Simulation summary

monoclinic hafnium(IV) oxide, Ba–F complex (Ba_Hf–F_O), 3-fold Hf-coordinated O site, mean distance 2.08 Å, total magnetic moment 1 μB for q = 0 and 0 μB for q = -1; HSE (remark: one charge is never the lowest (negative U); the host also self-traps holes; from an extrapolated curve; such barriers missed their lab check, and real ones can be far lower); classical activation energy for hole capture at charge -1, from the CC diagram 0.01 eV
c-elemental silicon, In–O complex (In_Si–O_i), overall spin moment 0 μB when the defect charge is +1, 1 μB when it is 0; DD-r2SCAN (remark: such barriers missed their lab check, and real ones can be far lower); classical activation energy for hole capture at charge 0, from the CC diagram 0.03 eV; hole capture barrier from Marcus theory (initial charge state 0) 0.03 eV
4H-carborundum, Mg–Ti complex (Mg_Si–Ti_Si), both defects at cubic (k) sites of the Si sublattice, net magnetic moment 1 μB when the charge is -1 and 0 μB when it is -2; HISS (remark: such barriers missed their lab check, and real ones can be far lower); classical barrier to electron trapping by the defect in charge state -1, from configuration-coordinate curves 1.59 eV; electron capture barrier from Marcus theory (initial charge state -1) 1.75 eV; hole capture barrier from Marcus theory (initial charge state -2) 0.42 eV